First-principles data

Crystal  Case  Method  Remark  Result
amorphous Si3N4 with 4.3 NH2 and 4.3 NH per nm²  acetylacetone (enol) adsorbed, 1.16 nm² cell  transition-state theory on optB88-vdW//r2SCAN+rVV10  not checked against measurements; one patch of a glass that a learned potential made; the slab has a lower form  Arrhenius activation energy for molecular desorption (250 °C) 0.73 eV; log10 of the rate constant for non-dissociative desorption in s⁻¹ at 150 °C 8.6; log10 of the rate constant for non-dissociative desorption in s⁻¹ at 250 °C 10.3; log10 of the rate constant for non-dissociative desorption in s⁻¹ at 350 °C 11.4; log10 of the rate constant for non-dissociative desorption in s⁻¹ at 450 °C 12.2
Cu2O(100) with a bridging OH density of 5.6 nm⁻², as a model of the native oxide on Cu  ethanol adsorbed, in-plane cell area 1.43 nm²  transition-state theory on HSE06-D3(BJ)//r2SCAN+rVV10  not checked against measurements  Arrhenius activation energy for molecular desorption (250 °C) 0.64 eV; log10 of the rate constant for non-dissociative desorption in s⁻¹ at 150 °C 8.9; log10 of the rate constant for non-dissociative desorption in s⁻¹ at 250 °C 10.4; log10 of the rate constant for non-dissociative desorption in s⁻¹ at 350 °C 11.4; log10 of the rate constant for non-dissociative desorption in s⁻¹ at 450 °C 12.1
amorphous WO3 with 4.1 × 10¹⁴ OH/cm² (model of W native oxide)  bis(ethylcyclopentadienyl)ruthenium adsorbed on a full inhibitor layer of trimethoxy(propyl)silane (bound by Si(nPr)(OMe)3 + H* → SiC5H13O2* + CH4O; 2.0 per nm²), in-plane cell area 1.46 nm²  transition-state theory on r2SCAN+rVV10  not checked against measurements; one patch of a glass that a learned potential made; with estimated vibrations  Arrhenius activation energy for molecular desorption (250 °C) 0.67 eV; log10 of the prefactor of molecular desorption in s⁻¹ at 250 °C 18.2; log10 of the rate constant for non-dissociative desorption in s⁻¹ at 150 °C 10.2; log10 of the rate constant for non-dissociative desorption in s⁻¹ at 250 °C 11.8; log10 of the rate constant for non-dissociative desorption in s⁻¹ at 350 °C 12.8
TiN(111) surface with a full O monolayer at bulk-continuation N sites, one in three O present as O-H  bis(cyclopentadienyl)cobalt adsorbed, in-plane cell area 0.93 nm²  transition-state theory on optB88-vdW//r2SCAN+rVV10  not checked against measurements  Arrhenius activation energy for molecular desorption (250 °C) 0.95 eV; log10 of the rate constant for non-dissociative desorption in s⁻¹ at 150 °C 6.4; log10 of the rate constant for non-dissociative desorption in s⁻¹ at 250 °C 8.6; log10 of the rate constant for non-dissociative desorption in s⁻¹ at 350 °C 10.0; log10 of the rate constant for non-dissociative desorption in s⁻¹ at 450 °C 11.1